Calculated properties

ωB97X-D3(BJ) run on gaseous Si(iPr)Cl3⁻, doublet, anion of: trichloro(isopropyl)silane finished: Hirshfeld charge on the Si atom = 0.17 e, Hirshfeld charge on the isopropyl ligand = -0.26 e, least positive Hirshfeld charge on one Cl atom = -0.35 e, most positive Hirshfeld charge on one Cl atom = -0.23 e, Hirshfeld spin population on the Si atom = 0.54, Hirshfeld spin population on the isopropyl ligand = 0.06
LAK on r²SCAN geometries run on In2O3 (Ia-3) with Sn on 3.12% of the In sites (9.5×10²⁰ cm⁻³), periodic array of neutral dopants, site beside 6 O, at the undoped r2SCAN lattice, site symmetry -3, no spin-orbit coupling (remark: the same calculation in HSE06 missed its lab check; another form is close in energy, and other methods may prefer it) finished: calculated change in the band gap on doping (between the host-like band edges) = -0.042 eV
LAK on r²SCAN geometries run on amorphous In-Ga-Zn oxide (In:Ga:Zn = 1:2:1), Ga atom (bonded to 4 O; to 5 O without the defect; 2.68 Å from the defect) at an O vacancy holding one H (charge +1; as H on metal; the missing O was bonded to 3 Ga; nearest metals Ga at 1.7 Å, Ga at 2.7 Å, Zn at 3.2 Å, Ga at 3.3 Å and Zn at 3.5 Å) (remark: such values missed their lab check; a learned potential made the glass) finished: quadrupole coupling C_Q of ⁷¹Ga = -14.5 MHz
rev-vdW-DF2 run on surface reaction CHNH(a) → HCN(a) + H(a) on the Si termination of TiSi(210) (unit cell axes b < c < a) (remark: not checked against measurements) finished: reaction energy (each species adsorbed separately) = 0.05 eV
r²SCAN ΔSCF on r²SCAN+rVV10 geometries run on Si(100)-(2×1), with one H on each dimer atom, surface Si atom (bonded to 3 Si, and to O of the adsorbate; level with the adsorbate-free surface's top heavy atom) beside reacted benzaldehyde (turned into C7H7O (with H from the slab, on Si)), coverage 0.85 per nm² (remark: its lab check passed, but had no case like this; other products may be lower) finished: core-level Si 2p3/2 binding energy (from the vacuum level of the adsorbate-free surface, calibrated to one measured line) = 104.71 eV, core-level Si 2p3/2 binding-energy shift (relative to the substrate's own line) = 0.86 eV, initial-state part of the Si 2p3/2 shift (relative to the substrate's own line) = 0.51 eV, final-state (screening) part of the Si 2p3/2 shift (relative to the substrate's own line) = 0.35 eV
r2SCAN run on baddeleyite-type HfO2, H-S pair (H_i–S_O), O site (3 × Hf, 2.04–2.14 Å), q = +1 finished: Bader charge of Hf (one atom 3.0 Å from the defect's centre) = 2.59 e, Bader charge of O (mean over 3 atoms 3.2 Å from the defect's centre) = -1.32 e, Bader charge of O (one atom 3.6 Å from the defect's centre) = -1.36 e, Bader charge of O (mean over 2 atoms 3.8 Å from the defect's centre) = -1.35 e, Bader charge of O (one atom 4.0 Å from the defect's centre) = -1.35 e, Bader charge of O (one atom 4.1 Å from the defect's centre) = -1.29 e
r²SCAN on r²SCAN+rVV10 geometries run on hydrogenated amorphous silicon carbide (SiC:H) with 42% H (modelled as Si40C44H60), one He atom, at one cell's bottleneck, centred 1.22 Å from the nearest atom of the undisturbed glass, closest contact He to H 2.04 Å (remark: not checked against measurements; the glass is a bond-switching model) finished: barrier to permeation (highest point of the easiest path through the glass, relative to the free gas) = 0.33 eV, barrier to diffusion (highest point of the easiest path through the glass, relative to the lowest site) = 0.31 eV
ωB97M-V//PBE0-D3(BJ) run on gas-phase reaction SnMe3(tBu) → SnHMe3 + Me2C=CH2 (remark: not checked against measurements) finished: activation enthalpy at 298 K (one step) = 333.1 kJ/mol, Gibbs energy of activation at 298 K and 1 bar (one step) = 331 kJ/mol, Gibbs energy of activation at 500 K and 1 bar (one step) = 329 kJ/mol, Gibbs energy of activation at 700 K and 1 bar (one step) = 327 kJ/mol